Simulation summary

compound	symmetry	system	method	remark	substitution energy [eV]
Sc2CuSi3	Fmmm	Lu on the Sc site (Lu_Sc) (next to 2 Cu and 10 Si), 1 in 12	GGA-PBEsol	-	-0.1
Pt5Pd	P4/mmm	Cd on the Pd site (Cd_Pd), 1 in 4	GGA-PBEsol	-	-0.8
KLi2AcBi2	P-3m1	Cd on the Li site (Cd_Li), 1 in 8	HSE	doubtful: it includes the strain energy of another functional's geometry	1.1
Y2C3N6	C2/m	Ge on the N site (Ge_N) (site 3 of 3), 1 in 18	HSE	-	5.9
Ni3Ti-type TiPt3	-	Sr on the Ti site (Sr_Ti) (site 2 of 2), 1 in 12	PET-OMat-S (machine-learned potential)	-	1.9
Cu4CrSe4	I-42m	W on the Cr site (W_Cr), 1 in 4	GGA-PBEsol	-	1.1
ordered Ba1.5Ca0.5GeO4	P-3m1	Cl on the O site (Cl_O) (2-fold site), 1 in 16	PBEsol+D3	doubtful: it includes the strain energy of another functional's geometry	3.3
Zr5C3N2	C2/m	Mo substituting for Zr (site 3 of 3), 1 in 15	r²SCAN+SOC	doubtful: it includes the strain energy of another functional's geometry	3.0
In4NAs3	Amm2	P on the As site (P_As) (site 1 of 2), 1 in 12	r²SCAN+rVV10	doubtful: it includes the strain energy of another functional's geometry	0.0
Ni2AuSe3	P-3m1	In on the Au site (In_Au), 1 in 6	HSE	-	-1.4
LaCrP2O8	P-3	Si on the P site (Si_P), 1 in 6	HSE	-	1.9
CuSbSnS4	Imma	Hg on the Sb site (Hg_Sb), 1 in 4	GGA-PBEsol	-	0.4
Sc3Ir2CoSn3	P-62m	Nb on the Sc site (Nb_Sc), 1 in 9	r²SCAN	-	1.3
Mg3Y4Ga	P4/mmm	In substituting for Mg (next to 6 Mg and 8 Y), 1 in 12	r²SCAN+D3(BJ)	-	-1.3
strontium stannate (SrSnO3)	Imma	Ti on the Sr site (Ti_Sr), 1 in 8	r²SCAN	-	3.2
La2Pd2In	P4/mbm	Ag on the Pd site (Ag_Pd), 1 in 12	r²SCAN-L	doubtful: it includes the strain energy of another functional's geometry	1.1
MgCu2SiTe4	I-42m	Ge on the Si site (Ge_Si), 1 in 4	GGA-PBEsol	-	0.0
La3CuAl3Si2	P31m	Sb substituting for Si, 1 in 6	GGA-PBEsol	-	-0.4
Zr4SnSe5Te5	P3m1	Bi on the Te site (Bi_Te) (site 5 of 5), 1 in 15	PET-OMAD-S (machine-learned potential)	doubtful: it includes the strain energy of another functional's geometry	1.6
auricupride (AuCu3)	-	Ge on the Au site (Ge_Au), 1 in 8	optB88-vdW	doubtful: it includes the strain energy of another functional's geometry	0.7
IrRhNi2Al4	P4/mmm	Fe on the Ni site (Fe_Ni), 1 in 8	r²SCAN	doubtful	0.7
Mg2Cd3HgTe6	P-4m2	Be on the Mg site (Be_Mg), 1 in 8	HSE	doubtful: it includes the strain energy of another functional's geometry	1.5
LuPdSn	P31m	Hf substituting for Lu, 1 in 9	BEEF-vdW	doubtful: it includes the strain energy of another functional's geometry	0.9
TiSn3S6Te2	P3m1	Cl on the S site (Cl_S) (site 3 of 6), 1 in 24	r²SCAN+D3(BJ)-ATM	-	0.0
ordered Mg0.5Zn0.5Sc2O4	R3m	In on the Zn site (In_Zn), 1 in 4	r²SCAN+rVV10	-	1.6
ordered Ta0.5Nb0.5VN2	P-6m2	O on the N site (O_N) (next to 3 Ta and 3 V), 1 in 16	OFR2	doubtful: it includes the strain energy of another functional's geometry	-0.9
CdHg4Zn2Te7	Imm2	Bi on the Te site (Bi_Te) (site 3 of 7), 1 in 14	rMS-RPBEl	doubtful: it includes the strain energy of another functional's geometry	1.4
Ga4Al2PAs5	R3	Te on the As site (Te_As) (site 2 of 3), 1 in 20	PBEsol+D3(BJ)	doubtful: it includes the strain energy of another functional's geometry	0.9
CaV2O5	P2_1/m	Cd on the vanadium site (Cd_V), 1 in 8	r²SCAN	-	4.8
SrIr2P2	P3_2	Fe on the Ir site (Fe_Ir) (site 1 of 2), 1 in 18	LDA	doubtful: it includes the strain energy of another functional's geometry	0.6
Pb6STe5	P-3m1	Cu on the Pb site (Cu_Pb) (site 2 of 3), 1 in 24	SevenNet-l3i5 (machine-learned potential)	-	1.1
tetragonal red lead	-	P on the O site (P_O) (site 2 of 2), 1 in 16	r²SCAN	-	4.2